{"compound": "gaseous Ni(PF3)", "system": "name: (trifluorophosphine)nickel", "method": "ωB97M-V//ωB97X-D3(BJ)", "remark": "not checked against measurements", "VEA [eV]": 0.51, "adiabatic electron affinity EA_ad [eV]": 0.66, "vertical photodetachment energy of the anion [eV]": 0.76}
{"compound": "initially clean a-HfO2 after O → 2 F exchange at 7.5 O sites per nm²", "system": "cell area 1.20 nm²", "method": "r2SCAN+rVV10", "remark": "a rebuilt layer, which a real surface needn't reach; one patch of a glass that a learned potential made; the slab may be too thin", "mean Bader charge of added F bonded to 2 Hf [e]": -0.75, "mean F-Hf bond length for added fluorine bonded to 2 Hf [Å]": 2.093}
{"compound": "α-quartz silica", "space_group": "P3221, No. 154", "system": "Ge–H complex (Ge_Si–H_i), charge 0, spin 1/2, about C1 symmetry, nucleus: O with 1 Si at 1.60 Å and 1 Ge at 1.74 Å, 1.74 Å from the atom with the most spin", "method": "r2SCAN on HSE06 geometries", "remark": "this charge is never the stable one", "CQ(¹⁷O) [MHz]": -6.31, "∫(ρ↑ − ρ↓) dV over the atom's Voronoi cell [electrons]": 0.093}
{"compound": "0.5 ML O(3-fold hollow)/Mo(110)-(2×1)", "system": "C atom (bonded to O and Ru) of intact adsorbed tricarbonyl(1,3-cyclohexadiene)ruthenium, adsorbed at a surface density of 0.89 × 10¹⁴ per cm²", "method": "r2SCAN+rVV10", "remark": "at best metastable, as a reacted form is lower", "C–O bond length [Å]": 1.14, "C–Ru bond length [Å]": 1.90, "height h above the top non-H atom of the adsorbate-free slab [Å]": 2.5}
{"compound": "bare Mo(110) surface relative to amorphous SiO2 with 4.1 OH nm⁻²", "system": "initial uptake of MoOCl4 after the inhibitor butylphosphonic acid (100 Pa; a layer with a one-molecule gap in each cell wherever it stays), precursor pressure of 10 Pa", "method": "transition-state theory on rev-vdW-DF2//r2SCAN+rVV10 (no better than guessing on published processes)", "remark": "this method missed its lab check on sticking probabilities; first steps on ideal surfaces, not a film's selectivity; one patch of a glass that a learned potential made; the slab has a lower form; this approach missed its lab check on selectivity; uptake on SiO2 is rough", "log10 of the Mo(110)/SiO2 uptake rate ratio at 250 °C": 8.3}
{"compound": "Si vacancy with added 2 H near the interface of SiO2 on Si(001) (model 3)", "system": "3.4 Å from interface 1 on the Si side", "method": "TASK", "remark": "one site in one model; the same calculation in HSE06 missed its lab check", "Fermi energy relative to the Si VBM at which charge states 0 and -1 are equally stable [eV]": 0.89}
{"compound": "atomic N on the Al/Ir-terminated IrAl(110) surface", "system": "2.0 N atoms/nm², most stable site", "method": "rev-vdW-DF2", "remark": "this method missed its lab check on pure metals", "N adsorbate formation energy relative to NH3(g) less 3/2 H2(g) (negative means exothermic) [eV]": 1.08}
{"compound": "perovskite SrHfO3 with 1 Y and 1 Ta both substituting for Hf per 8 formula units", "system": "stress-free P-1 structure, most stable ordering found, pseudocubic frame with a ≤ b ≤ c", "method": "PBEsol on r2SCAN+rVV10 geometries", "remark": "not checked against measurements", "site-averaged aa component of the Sr Born effective charge tensor [e]": 2.46, "average Born dynamical charge of Sr along b [e]": 2.50, "site-averaged BEC of Sr along c [e]": 2.57, "site-averaged aa component of the Hf Born effective charge tensor [e]": 5.73, "average Born dynamical charge of Hf along b [e]": 5.72, "site-averaged BEC of Hf along c [e]": 5.69}
{"compound": "non-crystalline In–Ga–Zn oxide with [In]:[Ga]:[Zn] = 4:2:3", "system": "mean spectrum of 8 random O atoms, defect-free quenched configuration #2, spectral broadening 1 eV, measured ZnO peak used as the energy calibration standard", "method": "r2SCAN with a full core hole", "remark": "such values missed their lab check; a learned potential made the glass", "onset energy of the oxygen K-edge NEXAFS spectrum at the 0.25 Mb level [eV]": 531.61, "spectral centroid Ec of the oxygen K-edge absorption in the range 528 to 548 eV [eV]": 538.44, "photon energy at the only peak of the oxygen K-edge X-ray absorption spectrum [eV]": 533.6}
{"compound": "zinc-blende gallium phosphide", "system": "interstitial As", "method": "G0W0@r2SCAN + r2SCAN relaxation energies", "remark": "a lower state may be missing; a charge may not be stable; the guest may have taken a host atom's site; not converged with the cell's size; not checked against measurements", "double donor level (+2/+1) above Ev [eV]": 0.15}
{"compound": "the reaction Ru(C2H5)Cp(CO)2(g) + 8 O2(g) → Ru(s) + 9 CO2(g) + 5 H2(g)", "method": "r2SCAN+rVV10//rev-vdW-DF2", "remark": "this method missed its lab check, putting depositions too far uphill", "electronic energy change of the reaction, ΔE [eV]": -31.36, "ΔG_rxn (200 °C, each gas at 1 bar) [eV]": -34.54, "ΔG_rxn (300 °C, each gas at 1 bar) [eV]": -35.07, "ΔG_rxn (400 °C, each gas at 1 bar) [eV]": -35.60}
{"compound": "TiN adsorbed on N/Ti-terminated TiN(100)", "method": "rev-vdW-DF2", "shortest Ti-N distance (adsorbate Ti, surface N) [Å]": 1.92, "shortest Ti(adsorbate)–Ti(surface) bond length [Å]": 2.74, "shortest N-Ti distance (adsorbate N, surface Ti) [Å]": 1.89, "Ti–N bond distance in the adsorbate [Å]": 1.73}
{"compound": "a-InGaZnO4 (cooling rate 270 K/ps)", "system": "In atom (bonded to 6 O; 2.89 Å from the defect) at interstitial H (charge +1; as a hydroxyl; nearest metals Ga at 2.5 Å, Ga at 2.6 Å, Ga at 2.7 Å, In at 2.8 Å and Zn at 2.8 Å)", "method": "LAK on r2SCAN geometries", "remark": "such values missed their lab check, which had only other elements; a learned potential made the glass", "C_Q(¹¹⁵In) [MHz]": -270}
{"compound": "amorphous indium-gallium oxide (3:1 In:Ga)", "system": "O atom (bonded to 4 In at 2.07 to 2.43 Å), pristine, quenched model 3", "method": "r2SCAN with semicore states", "remark": "such values missed their lab check; a learned potential made the glass", "¹⁷O NMR quadrupolar coupling parameter C_Q [MHz]": -2.44}
{"compound": "gaseous AsMe2(NCO)", "system": "name: (isocyanato)dimethylarsine", "method": "ωB97M-V//ωB97X-D3(BJ)", "remark": "not checked against measurements", "VIE [eV]": 9.15, "adiabatic ionisation potential (AIP) [eV]": 8.60, "adiabatic electron affinity (AEA) with the anion as a loose complex of fragments [eV]": 0.39, "vertical detachment energy (VDE) of the anion as a loosely bound fragment complex [eV]": 2.92}
{"compound": "hexagonal lanthana", "space_group": "P-3m1, No. 164", "system": "interstitial Mg", "method": "DD-RSH-CAM", "remark": "this charge state isn't settled", "nearest-neighbour distance dNN of Mg (neighbour: O), charge +2 [Å]": 2.21, "nearest-neighbour distance dNN of Mg (neighbour: O), charge 0 [Å]": 1.95}
{"compound": "N-for-O substitution in the TiN(001)/a-HfO2/TiN(001) stack", "system": "at interface 1, 2.4 Å away from the last atomic plane of the electrode, bonded to 2×Hf and 1×Ti, 8.6×10¹³ cm⁻²", "method": "DFT-PBEsol", "remark": "one site in one model; includes another atom's leaving its site", "ΔN_Bader of the electrode due to the defect (positive for electrons gained)": -0.37, "Bader effective charge of the N atom (negative = electrons gained) [e]": -1.63}
{"compound": "EtCpH adsorbed on Ni/Si-terminated NiSi(111)", "system": "EtCpH: 1-ethylcyclopentadiene", "method": "rev-vdW-DF2", "shortest C-Si distance (adsorbate C, surface Si) [Å]": 1.94, "shortest C-Ni distance (adsorbate C, surface Ni) [Å]": 2.18, "largest C-C bond length inside the adsorbate [Å]": 1.55}
{"compound": "gas-phase reaction TaI → Ta + I", "method": "ωB97M-V//PBE0-D3(BJ)", "remark": "spin-orbit coupling is treated only roughly; a ground state's spin is unsure", "BDE at 298 K [kJ mol⁻¹]": 233.1, "Gibbs energy change on reaction at 298 K and 1 bar [kJ mol⁻¹]": 206, "Gibbs energy change on reaction at 500 K and 1 bar [kJ mol⁻¹]": 188, "Gibbs energy change on reaction at 700 K and 1 bar [kJ mol⁻¹]": 169}
{"compound": "Ti5Si3", "space_group": "P63/mcm", "system": "O trapped at a vacancy of Si, O next to 3 Ti", "method": "DFT (r2SCAN)", "remark": "not checked against measurements; a site further from the vacancy may bind it more", "interstitial O–vacancy binding energy without zero-point correction (positive = attractive) [eV]": -0.75, "interstitial O–vacancy binding energy including zero-point energy (positive = attractive) [eV]": -0.74}
{"compound": "ligand redistribution GeH4(g) + AlCl3(g) → GeH3Cl(g) + AlHCl2(g)", "method": "transition-state theory with Eckart tunneling on r2SCAN-D4//ωB97X-D3(BJ)", "remark": "not checked against measurements", "log10 k_HPL at 100 °C (k in cm³/molecule/s)": -23.3, "log10 k_HPL at 200 °C (k in cm³/molecule/s)": -21.0, "log10 k_HPL at 300 °C (k in cm³/molecule/s)": -19.5, "log10 k_HPL at 400 °C (k in cm³/molecule/s)": -18.4}
{"compound": "the reaction W((CH3)3CN)(N(CH3)2)2* → W((CH3)3CN)(N(CH3)2)* + N(CH3)2* on W(110)", "method": "harmonic transition-state theory on rev-vdW-DF2", "remark": "this method missed its lab check on barriers", "log10 of the forward rate coefficient in s⁻¹ at 200 °C": 2.7, "log10 of the forward rate coefficient in s⁻¹ at 300 °C": 4.6, "log10 of the forward rate coefficient in s⁻¹ at 400 °C": 6.0, "log10 kb (s⁻¹ per site, unit coverages) at 300 °C": -0.4}
{"compound": "amorphous indium-zinc oxide (1:1 In:Zn)", "system": "In atom (bonded to 6 O; 3.78 Å from the defect) at interstitial H (charge -1; as H on metal; nearest metals In at 2.0 Å, In at 2.0 Å, Zn at 2.8 Å, In at 2.9 Å and In at 3.8 Å)", "method": "DFT (r2SCAN)", "remark": "such values missed their lab check, which had only other elements; a learned potential made the glass; usually not the lowest form at this charge; the sign means little, as η is near 1", "C_Q(¹¹⁵In) [MHz]": 249, "η (EFG)": 0.98}
{"compound": "WSi2", "space_group": "I4/mmm", "system": "Sn migration by the vacancy mechanism, on Si's site, paired with a vacancy of Si", "method": "optB86b-vdW on r2SCAN geometries", "remark": "the same calculation in r2SCAN missed its lab check; may not be converged with the cell's size", "Ea for diffusion at constant cv [eV]": 0.33}
{"compound": "anatase TiO2 with 2 La for Ti and 1 Mo for Ti in 8 formula units", "system": "lowest arrangement found, stress-free, space group P1", "method": "DFT-PBEsol", "remark": "not checked against measurements; the anatase cell is probably only metastable; the anatase cell is partly reconstructed", "lowest zone-centre optical mode frequency (24-atom cell, LO–TO splitting neglected) [1/cm]": 46, "Gamma-point frequency of the top optical branch (24-atom cell, nonanalytic term omitted) [1/cm]": 856}
{"compound": "reaction NiCp(NO)* → Ni(NO)* + (Cp)* on Al/Ni-terminated NiAl(110)", "method": "harmonic transition-state theory on rev-vdW-DF2", "remark": "this method missed its lab check on barriers", "log10 of the forward rate coefficient in s⁻¹ at 200 °C": -3.7, "log10 of the forward rate coefficient in s⁻¹ at 300 °C": -0.8, "log10 of the forward rate coefficient in s⁻¹ at 400 °C": 1.2, "log10 kb (s⁻¹ per site, unit coverages) at 300 °C": 7.7, "log10 of the reaction probability per incident gas molecule at 300 °C": -0.5}
{"compound": "slab of Si0.5Ge0.5(100)-(2×1) with one Cl at each end of every surface dimer", "system": "recoil ejection of Cl from the surface, primary knock-on atom Cl in the topmost position, 1 Cl–Ge bond to the slab, directed along the normal toward vacuum, 1.22 nm² cell, 0 K", "method": "r2SCAN molecular dynamics", "remark": "not checked against measurements", "estimated residual outward kinetic energy of Cl after escape, for a recoil energy of 4.012 eV [eV]": 0.10, "estimated residual outward kinetic energy of Cl after escape, for a recoil energy of 5.276 eV [eV]": 1.51}
{"compound": "the reactant complex of the gas-phase oxidative addition Ru(C6H6) + H2O → RuH(C6H6)(OH)", "system": "triplet", "method": "ωB97X-D3(BJ)", "O-H internuclear distance for the bond broken in going from reactants to products [Å]": 0.97, "Mayer bond order of the O–H bond broken in the reaction": 0.97, "Ru-O bond distance (bond that forms during the reaction) [Å]": 2.31, "Mayer bond order of the Ru–O bond formed in the reaction": 0.21, "Ru-H bond distance (bond that forms during the reaction) [Å]": 2.74, "Mayer bond order of the Ru–H bond formed in the reaction": 0.00}
{"compound": "pristine C54-TiSi2(001)", "system": "MoCl5 adsorbed on a full inhibitor layer of pyridine (bound by pyridine → C5H4N* + H*; 3.8 per nm²), less one molecule per cell,, supercell area of 1.57 nm²", "method": "transition-state theory on r2SCAN+rVV10", "remark": "not checked against measurements; the slab has a lower form; with estimated vibrations", "Arrhenius Ea for molecular desorption at 400 °C [eV]": 3.99, "log10 of the frequency factor for molecular desorption in s⁻¹ at 400 °C": 19.4, "base-10 logarithm of the rate constant for desorption of the intact molecule in s⁻¹ at 250 °C": -19.1, "base-10 logarithm of the rate constant for desorption of the intact molecule in s⁻¹ at 400 °C": -10.5, "base-10 logarithm of the rate constant for desorption of the intact molecule in s⁻¹ at 550 °C": -5.1}
{"compound": "the gas-phase reaction WO2(OEt)2 → WO2(OEt) + OEt", "method": "a collision-limit estimate on ωB97M(2)//PBE0-D3(BJ)", "remark": "not checked against measurements", "upper-limit estimate of log10(k∞ / s⁻¹) at T = 200 °C": -29.5, "upper-limit estimate of log10(k∞ / s⁻¹) at T = 300 °C": -20.8, "upper-limit estimate of log10(k∞ / s⁻¹) at T = 400 °C": -14.7}
{"compound": "α-gallium nitride", "system": "gallium–nitrogen divacancy (V_Ga–V_N), charge +1, spin 1/2, about C1 symmetry, nucleus: Ga with 4 N at 1.93 to 1.96 Å, 1.93 Å from the atom with the most spin", "method": "hybrid DFT (HSE06)", "remark": "the isotropic part lacks core polarization", "gallium-69 hyperfine parameter along the principal axis of weakest coupling [MHz]": -97.1, "middle principal value of A(⁶⁹Ga) by magnitude [MHz]": -99.4, "⁶⁹Ga principal hyperfine coupling constant (largest in magnitude) [MHz]": -100}
{"compound": "non-crystalline In–Ga–Zn oxide with [In]:[Ga]:[Zn] = 2:1:1", "system": "O atom (neighbours Zn at 1.85 Å (which has 3 O), In at 2.07 Å (4 O), In at 2.17 Å (6 O); 3.17 Å from the defect) at an O vacancy (charge +1; the missing O was bonded to 1 In, 1 Ga and 1 Zn; nearest metals Ga at 1.6 Å, In at 2.3 Å, Zn at 2.6 Å, Ga at 3.4 Å and Zn at 3.5 Å)", "method": "HSE06 on r2SCAN geometries", "remark": "not checked against measurements; a learned potential made the glass; this form is never the stable one in HSE06", "oxygen-17 isotropic hyperfine coupling (HFC) [MHz]": -36.1, "smallest-magnitude principal value of the ¹⁷O hyperfine tensor [MHz]": -22.3, "principal ¹⁷O hyperfine coupling constant of intermediate magnitude [MHz]": -23.1, "largest-magnitude ¹⁷O A-tensor principal component [MHz]": -62.9}